Computed values

formula; space group; theory; formation energy per atom [eV atom⁻¹]
monoclinic MgAuGaSe3; Cm; PET-MAD-S 1.6 (machine-learned potential); -0.72